DFT results

When an O atom (bonded to 1 In, 1 Ga and 1 Zn; 2.88 Å from the defect) at interstitial H (charge -1; as a hydroxyl; nearest metals Zn at 2.5 Å, Zn at 2.5 Å, Zn at 3.2 Å, Ga at 3.6 Å and In at 3.6 Å) in amorphous InGaZnO4 of low density (4.75 g/cm³) is calculated with r2SCAN (remark: such values missed their lab check; a learned potential made the glass; metals trap two of the electrons, and in HSE06 such forms are almost never as stable as charge +1), the quadrupole coupling C_Q of ¹⁷O is 3.50 MHz and the field-gradient asymmetry η is 0.42.